Computed values

| crystal | case | method | remark | result |
|---|---|---|---|---|
| N on O's site in amorphous InGaZnO4 | at an O site originally bonded to Ga at 1.83 Å, Ga at 1.85 Å, Zn at 1.96 Å | DFT (r2SCAN) | a learned potential made the glass; not checked against measurements, and a related check on crystals missed; one site in one model | reaction energy for filling the oxygen vacancy with ½N$_{2}$ (charge state 0 → -1, Fermi level at the CBM, negative if favorable) 0.16 eV; reaction energy for filling the oxygen vacancy with ½N$_{2}$ (charge state +2 → -1, Fermi level at the CBM, negative if favorable) 0.41 eV |
| the gas-phase dissociation SiHMe⁻ → SiH + CH3⁻ | - | ωB97M-V//ωB97X-D3(BJ) | not checked against measurements | energy of dissociation at 0 K 3.74 eV |
| amorphous oxide with a metal composition of In:Ga:Zn = 4:2:3 | H atom (neighbours In at 2.01 Å (which has 5 O), In at 2.18 Å (5 O); nearest O at 1.86 and 2.15 Å) with the most spin in its sphere at interstitial H (charge 0; as H on metal; nearest metals In at 2.0 Å, In at 2.2 Å, Ga at 2.3 Å, In at 2.5 Å and In at 3.3 Å) | HSE06 on r2SCAN geometries | a learned potential made the glass; this form is never the stable one in HSE06 | ¹H Fermi contact hyperfine coupling 954 MHz; ¹H hyperfine coupling tensor principal component (smallest in magnitude) 950 MHz; principal hyperfine parameter A$_{ii}$ of ¹H (second largest in magnitude) 952 MHz; largest-magnitude eigenvalue of the ¹H hyperfine matrix 960 MHz |
| fluorine incorporated in place of oxygen in an amorphous oxide of In, Ga and Zn in the atomic ratio 2:1:3 | O site, first-shell In at 2.15, 2.18, 2.22 and 2.28 Å in the undefected cell | HSE06 (relaxed in HSE06) | a learned potential made the glass; not checked against measurements; one site in one model; includes a lasting rearrangement of the glass | (+/−) charge transition level below the CBM -1.18 eV |